Ba3GeO5 in I4/mcm by DFT-HSE06 → net spin moment 0.0 μ_B/atom
tetragonal HfMoN(001) surface in P4/nmm by DFT-r2SCAN (remark: on (001), O next to Hf, H to N) → r2SCAN energy of H2O fragments coadsorbed on neighboring sites -0.61 eV
monoclinic Mg7Al22O40 in Cm by DFT-HSE06 → calculated band gap 4.7 eV
orthorhombic Ti3ZnN(001) surface in Cmcm by DFT-r2SCAN → surface energy σ 2.1 J/m2
cubic AgTe2(201) surface in Pa-3 by r2SCAN+rVV10 → surface energy σ 0.5 J/m2
cubic La3Al5O12 in Ia-3d by r2SCAN+U ΔSCF, scaled to measurement → Ce³⁺ 4f→5d_1 excitation energy 2.35 eV
orthorhombic Y3Ag4Al4(121) surface in Immm by DFT-r2SCAN → surface energy σ 1.1 J/m2
orthorhombic Ba2ZnSb2 in Ibam by DFT-HSE06 → calculated minimum direct band gap 0.99 eV
orthorhombic ThFeAl4 in Pmma by DFT-r2SCAN → bulk elastic modulus 97 GPa
tetragonal TcGaSi in I4/mmm, pair: Ga Si by PET-MAD scaled to r2SCAN, in a cluster expansion on structures that the potential relaxed and DFT didn't (remark: or higher, for two elements that lie mostly apart) → complete disordering temperature (MLIP-based cluster expansion, scaled to DFT) 4000 K
orthorhombic Ca3Mo2O7 in Cmc21 by DFT-HSE06 → net spin moment 0.0 μ_B/atom
wurtzite-derived Mg2PN3(100) surface by DFT-r2SCAN (remark: on (100), C next to Mg, H to Mg and N) → r²SCAN barrier height ΔE‡ for dissociating adsorbed CH4 0.71 eV, r2SCAN E_act for surface dissociation of CH4 (gas-phase initial state) 0.553 eV, r2SCAN transition-state energy for CH4 dissociation 0.55 eV
monoclinic Rb2GeSe3 in C2/m by DFT-HSE06 → calculated band gap 2.5 eV
Ni3ZnB2 in C2/m by DFT-r2SCAN → shear modulus 94 GPa, elastic modulus 247 GPa
tetragonal Nb7SbSi8O32 in I-42m by DFT-HSE06 → calculated band gap 1.3 eV
monoclinic Cu2CdSnSe3S in Cm by r2SCAN+rVV10 → mass per unit volume 5.58 g/cm^3, energy relative to competing phases 14 meV/atom, cohesive energy 3.49 eV atom⁻¹